## Mg5MnS6 (C2/m), neutral Mg vacancy (site 2 of 3), 36-atom cell
r²SCAN+rVV10 results
net μ_spin per cell: 13 μB
maximum atom-resolved spin moment: 4.476 μB

## MgZn3Se3Te (P3m1), neutral Mg interstitial (Mg_{i}), 32-atom cell, μi = μi(pure element)
mBEEF results
remark: doubtful: it includes the strain energy of another functional's geometry
formation enthalpy: 0.94 eV

## ScPoBr (Pmmn), neutral Po antisite on the Br site (PoBr), 24-atom cell, μi = μi(pure element)
SCAN results
remark: doubtful: it includes the strain energy of another functional's geometry
formation enthalpy: 2.74 eV

## SnGe4O9 (C2), neutral Cu interstitial defect (Cu_{i}), calculated in a cell of 28 atoms
DD-r²SCANH results
remark: doubtful
theoretical largest gap near EF: 1.917 eV